DFT results

| formula | symmetry | system | functional | remark | result |
|---|---|---|---|---|---|
| Ni3Sn4 | #12 | uniaxially strained by -1.5% along [001], zero transverse strain | DFT-PBEsol | - | average DOS within approximately ±0.2 eV of the Fermi level 0.401 states/eV per atom; elastic strain energy 2.550 meV/atom; uniaxial tensile stress (negative in compression) -3.077 GPa |
| Ga2Hg2Mn | #69 | (001) biaxial strain, ε = -2.4% | DFT-PBEsol | not the ground state | average DOS within approximately ±0.2 eV of the Fermi level 0.527 states/eV per atom; electron spin polarization in an energy window around EF -92.41 %; largest single-site spin moment (m_max) 1.212 Bohr magnetons; elastic strain energy 14.25 meV/atom; avg. in-plane stress (+ = tension) -4.960 GPa |
| SbScSeTe2 | #160 | - | DFT-PBE | doubtful | average DOS within approximately ±0.2 eV of the Fermi level 0.020 states/eV per atom |
| Al2C2La3Mn3 | #115 | 12 GPa | DFT-r2SCAN | - | average DOS within approximately ±0.2 eV of the Fermi level 0.445 states/eV per atom; electron spin polarization in an energy window around EF 5.65 %; largest single-site spin moment (m_max) 3.563 Bohr magnetons |